{"compound": "BaCu2SnS4 (CBTS)", "space_group": "#152", "system": "point defect As(S) (site 1 of 2), substituted fraction x = 1/12", "method": "r2SCAN+D3(BJ)", "substitutional energy [eV]": 1.98}
{"compound": "Al3PAs2", "space_group": "#119", "system": "point defect Ge(Al) (next to 2 As and 2 P), substituted fraction x = 1/15", "method": "DFT (PBEsol)", "substitutional energy [eV]": 1.80}
{"compound": "Si3CSn2", "space_group": "#8", "system": "(010) surface, 3.8 Å thick film", "method": "DFT (r2SCAN)", "ionization energy [eV]": 4.95}
{"compound": "NiPtAl4", "space_group": "#123", "method": "DFT (r2SCAN)", "unit cell dimension a [angstrom]": 4.060, "cell length c [angstrom]": 5.831, "calculated density [g/cc]": 6.249, "mean nearest-neighbour distance [angstrom]": 2.467, "average distance from Al to its 10 nearest neighbors [angstrom]": 2.731}
{"compound": "Ba3RuO5", "space_group": "#71", "method": "DFT (PBEsol)", "magnetic moment per atom [μB per atom]": 0.09}
{"compound": "MnCdAl4O8", "space_group": "#216", "method": "DFT-LDA", "largest atomic spin magnetic moment [μ_B]": 4.232}
{"compound": "Zn4O3S", "space_group": "#121", "system": "(100) surface, 7.2 Å thick film", "method": "DFT (PBEsol)", "ionization energy [eV]": 4.81}
{"compound": "Ti3Se2", "space_group": "I4/mmm", "method": "DFT (r2SCAN)", "remark": "doubtful: it includes the strain energy of another functional's geometry", "ΔEf [eV/atom]": -1.05}
{"compound": "CuIn4AlO8", "space_group": "#216", "method": "GAM", "electronic density of states near the Fermi level (within about 0.4 eV) [states/eV per atom]": 0.439, "degree of spin polarisation around EF [%]": -25.12, "largest atomic spin magnetic moment [μ_B]": 0.158}
{"compound": "BeH2O2", "space_group": "P212121", "system": "As substituting for O (site 2 of 2), 1 in 16", "method": "MACE-MPA-0 (machine-learned potential)", "substitutional energy [eV]": 6.80}
{"compound": "B2 PdAl", "space_group": "#221", "system": "point defect Ni(Pd), substituted fraction x = 1/16", "method": "HSE12s", "electronic density of states near the Fermi level (within about 0.4 eV) [states/eV per atom]": 0.278}
{"compound": "ZnMn3O7", "space_group": "#148", "system": "point defect Li(Zn), substituted fraction x = 1/4", "method": "DFT (r2SCAN)", "remark": "not the ground state", "substitutional energy [eV]": 0.58}
{"compound": "ZrGa2", "space_group": "#65", "method": "DFT (PBEsol)", "theoretical bandgap [eV]": 0.00}
{"compound": "HgZn4Te5", "space_group": "I-4m2", "system": "Bi substituting for Te (site 1 of 3), 1 in 25", "method": "hybrid DFT (HSE06)", "remark": "doubtful", "M_tot per cell [μ_B]": 1}
{"compound": "Ti4Ga2CN", "space_group": "#164", "system": "vanadium-for-titanium substitution (next to 3 C), substituted fraction x = 1/16", "method": "DFT (r2SCAN)", "electronic density of states near the Fermi level (within about 0.4 eV) [states/eV per atom]": 0.391}
{"compound": "WAlO4", "space_group": "#12", "system": "point defect Au(W), substituted fraction x = 1/6", "method": "hybrid DFT (HSE06)", "theoretical HOMO-LUMO energy gap ΔEHL [eV]": 1.647, "M_tot per cell [μ_B]": 1, "largest atomic spin magnetic moment [μ_B]": 0.514}